Compound; Functional; Distance to the nearest H atom (at its lowest site) [Å]; Height above the clean surface's outermost atom (at its lowest site) [Å]; Bader charge (at its lowest site) [e]; Magnitude of its Hirshfeld spin moment (at its lowest site) [μB]
adsorbed Pb monomer on Ru(0001) with a complete H adlayer occupying the threefold fcc sites; r²SCAN+rVV10; 2.25; 1.51; 0.65; 0.00